antifluorite K2ReCl6 (Fm-3m) by DFT (PBEsol) → harmonic mean of the directional hole effective masses 1.742 mₑ, largest local magnetic moment (spin contribution) 2.293 Bohr magnetons; vs expt.: ordered moment 2.6 μB (for Re, 4.2 K)
orthorhombic SnZrSr2O6 (Amm2, orthorhombic) by DFT (PBEsol) (remark: doubtful) → harmonic mean of the directional hole effective masses 1.354 mₑ
GeSe2 (P3221) by PBE+D3(BJ) → harmonic mean of the directional hole effective masses 0.633 mₑ
tetragonal MnPbSe2 (I41/amd, tetragonal) by DFT (PBEsol) (remark: doubtful: the gap is so narrow that the bands may be inverted) → harmonic mean of the directional hole effective masses 0.262 mₑ
zinc-blende gallium(III) nitride (F-43m, cubic), at 3 GPa by DFT (r2SCAN) → harmonic mean of the directional hole effective masses 0.386 mₑ; vs expt.: GaN (hexagonal, P63mc) at ambient pressure: hole mass 0.8 m_e (300 K)
orthorhombic GeSc2SeTe3 (Imm2, orthorhombic) by AM05 (remark: doubtful: the gap is so narrow that the bands may be inverted) → harmonic mean of the directional hole effective masses 0.397 mₑ
tetragonal InHF2 (P4/mmm, tetragonal), -0.8% biaxial strain in the (001) plane by PBEsol+D3(BJ) → harmonic mean of the directional hole effective masses 0.559 mₑ, energy relative to the unstrained structure 2.120 meV atom⁻¹, mean biaxial stress (tension positive) -2.179 GPa
cubic CeOSe (F-43m, cubic) by DFT (PBEsol) → harmonic mean of the directional hole effective masses 1.249 mₑ
GeSi4C5 (Cm), at 8 GPa by GFN1-xTB (tight binding) → harmonic mean of the directional hole effective masses 0.706 mₑ
orthorhombic Ti2HfBa3O9 (Amm2, orthorhombic), -2.4% uniaxial strain along [001] by DFT (PBEsol) (remark: doubtful) → harmonic mean of the directional hole effective masses 1.262 mₑ
monoclinic Cu4CdMgSi2Se8 (Pm, monoclinic), -2% biaxial strain in the (001) plane by DFT (PBE) → harmonic mean of the directional hole effective masses 0.384 mₑ
trigonal InAl2Sc3N6 (P31m, trigonal), on the lattice of Ga3Al2InN6 by DFT (PBEsol) → harmonic mean of the directional hole effective masses 1.880 mₑ
orthorhombic SnGeSe2 (Pmn21, orthorhombic), +1.6% biaxial strain in the (010) plane, other dimensions held by rev-vdW-DF2 → harmonic mean of the directional hole effective masses 0.261 mₑ, energy relative to the unstrained structure 3.226 meV atom⁻¹, mean biaxial stress (tension positive) 1.317 GPa
monoclinic Al3InO6 (Pm, monoclinic) by DFT (PBEsol) (remark: doubtful) → harmonic mean of the directional hole effective masses 2.538 mₑ
WMoTe4 (P-6m2) by WC (remark: doubtful) → harmonic mean of the directional hole effective masses 1.385 mₑ
tetragonal V2NbTaO10 (P4, tetragonal) by DFT (PBEsol) (remark: doubtful) → harmonic mean of the directional hole effective masses 1.683 mₑ